Simulation summary

At the DFT (r2SCAN) level, In2NZr6 (space group Fm-3m) (in the Ti6In2N lattice) shows a density of states within about 0.2 eV of the Fermi energy of 0.868 states/eV per atom.
At the AM05+SOC level, FePb2 (space group P4_2/mnm) (remark: not the ground state) shows a density of states within about 0.2 eV of the Fermi energy of 1.248 states/eV per atom, a highest spin magnetic moment among all atomic sites of 1.919 μB and a highest atom-resolved orbital moment mL in absolute value of 0.200 μB.
At the hybrid DFT (HSE06) level, anti-CdI2-type OTi2 (-2% strain applied along the [1-100] axis) shows a density of states within about 0.2 eV of the Fermi energy of 0.246 states/eV per atom, a ⟨vF⟩ of 5.345 10⁵ m/s, a strain energy per atom of 4.443 meV atom⁻¹ and a σ_uniaxial (tensile > 0) of -6.269 GPa.
At the rMS-RPBEl level, Pt2Si (space group I4/mmm) (+2% uniaxial strain along [001]) shows a density of states within about 0.2 eV of the Fermi energy of 0.243 states/eV per atom, a ⟨vF⟩ of 10.92 10⁵ m/s, a direction-averaged Drude plasma frequency of 7.331 eV, a Drude plasma frequency for light polarized in the basal plane of 6.125 eV, an intraband plasma energy for polarisation parallel to the c axis of 9.283 eV and a bulk resistivity × MFP, directional mean of 10.99 10⁻¹⁶ Ω m².